Computed values

1. K3TaO4 (C2/m): r2SCAN+rVV10 crystal density 4.74 g/cm^3, energy relative to competing phases 11 meV/atom, cohesive energy per atom 5.29 eV/atom
2. rhombohedral CaSiH (#166): r2SCAN+rVV10 crystal density 2.23 g/cm^3, energy relative to competing phases 34 meV/atom, cohesive energy per atom 3.66 eV/atom, electronic density of states at the Fermi level N(E_F) 0.15 per eV per atom